{"compound": "RhGeO4", "space_group": "Cmmm", "system": "[010] axis strained uniaxially by -1%", "method": "MACE-MPA-0 (machine-learned potential)", "remark": "without LO-TO splitting", "highest phonon wavenumber at q = 0 (without LO–TO splitting) [cm-1]": 698}
{"compound": "Al3PdFe2", "space_group": "P-3m1", "method": "PBEsol", "B0 [GPa]": 187}